Computed values

Calculations on F on O's site next to a vacancy of Zr in ZrSiO4 (I41/amd) (charge 0, spin 1/2, about C1 symmetry, nucleus: O with 1 Si at 1.61 Å and 2 Zr at 2.14 to 2.28 Å, 2.71 Å from the atom with the most spin) with PBEsol on HSE06 geometries (remark: this charge is never the stable one) yield an isotropic ¹⁷O hyperfine coupling a of -0.65 MHz, an axial ¹⁷O hyperfine coupling b (A∥ = a + 2b) of -7.71 MHz and a net spin on the atom (in its Voronoi cell) of 0.046 electrons.